Computed values

formula, symmetry, system, functional, remark, result
marcasite FeTe2, Pnnm, +2% uniaxial strain along [010], DFT-PBE, without LO-TO splitting, highest optical phonon frequency at Γ 261 cm-1
CoNiAl2, No. 65, -, MEAM (force field), doubtful: it relaxed to a cell whose proportions differ from the given one's by over 8%, GH 93.91 GPa; Young's modulus E in the Hill approximation 235.6 GPa; Poisson's ratio (Voigt–Reuss–Hill average) 0.255; polycrystalline longitudinal sound velocity 6.902 km s⁻¹; shear sound speed (polycrystalline) 3.961 km s⁻¹; θD^el 573.7 K
ordered Ge0.25Si0.75O2, No. 5, under biaxial strain of +2.4% in the (001) plane, DFT-r2SCAN, -, electron effective mass 0.59 mₑ
CsSnI3, No. 221, at the lattice parameters of CsSnBr3, vdW-DF-cx, -, bulk modulus K 40 GPa